- cubic La-Pd-Zn compound La4Pd12Zn [Im-3m]: r²SCAN dip position in the reflection spectrum 700 nm, dip reflectance 44 %
- tetragonal BaCuBiAs (barium copper bismuth arsenide) [P4/nmm]: r2SCAN+rVV10 dip position in the reflection spectrum 510 nm, dip reflectance 25 %
- tetragonal EuMg2Si2 (europium magnesium silicide) [I4/mmm]: r²SCAN dip position in the reflection spectrum 400 nm, dip reflectance 43 %
- Y3InN [Pm-3m]: r²SCAN dip position in the reflection spectrum 480 nm, dip reflectance 46 %
- ScRu3Ga2 [P-3m1]: r²SCAN dip position in the reflection spectrum 550 nm, dip reflectance 38 %
- cubic Ca-Rh-Bi compound Ca4Rh7Bi6 [Im-3m]: r²SCAN dip position in the reflection spectrum 550 nm, dip reflectance 52 %
- tetragonal Ca-Y-Au-Zn compound CaYAuZn [P4mm]: r²SCAN dip position in the reflection spectrum 420 nm, dip reflectance 39 %
- L12 CrPt3: r²SCAN dip position in the reflection spectrum 420 nm, dip reflectance 56 %
- orthorhombic La-Co-Cu-Al compound LaCoCuAl5 [Imm2]: r²SCAN dip position in the reflection spectrum 750 nm, dip reflectance 52 %
- tetragonal Ru-Ga-Al compound Ru2GaAl [P4/mmm]: r²SCAN dip position in the reflection spectrum 570 nm, dip reflectance 22 %
- tetragonal CaLaTe2 (calcium lanthanum telluride) [P4/mmm]: r2SCAN+rVV10 dip position in the reflection spectrum 600 nm, dip reflectance 9 %
- cubic Sc-Mg-Zn compound ScMgZn4 [F-43m]: r²SCAN dip position in the reflection spectrum 570 nm, dip reflectance 65 %
- SrMg4AgZn2 [R-3m]: r²SCAN dip position in the reflection spectrum 700 nm, dip reflectance 72 %
- cubic Ti6In2CO [Fm-3m]: r²SCAN dip position in the reflection spectrum 700 nm, dip reflectance 46 %
- monoclinic Mg-Zn-In compound Mg6ZnIn5 [P2/m]: r²SCAN dip position in the reflection spectrum 740 nm, dip reflectance 64 %
- Sc2Ni3Zn2 [R-3m]: r²SCAN dip position in the reflection spectrum 690 nm, dip reflectance 47 %
- tetragonal CaAg2Ge2 (calcium silver germanide) [I4/mmm]: r²SCAN dip position in the reflection spectrum 640 nm, dip reflectance 37 %
- Mg14ZnAlO16 [Pmmm]: r²SCAN dip position in the reflection spectrum 550 nm, dip reflectance 3 %
- tetragonal Sr-Ag-Al-Sn compound Sr2Ag3Al4Sn [P-4m2]: r²SCAN dip position in the reflection spectrum 480 nm, dip reflectance 52 %
- MgAuZn [Cmcm]: r²SCAN dip position in the reflection spectrum 670 nm, dip reflectance 68 %
- cubic Zr-Ag-Au-Zn compound ZrAgAuZn [F-43m]: r²SCAN dip position in the reflection spectrum 580 nm, dip reflectance 46 %
- trigonal Sc-Pd-Sn compound Sc2Pd4Sn3 [P-3m1]: r²SCAN dip position in the reflection spectrum 490 nm, dip reflectance 40 %
- SrSi6 [Cmcm]: r²SCAN dip position in the reflection spectrum 610 nm, dip reflectance 43 %
- monoclinic Ag5PSe6 [C2/m]: r²SCAN dip position in the reflection spectrum 570 nm, dip reflectance 27 %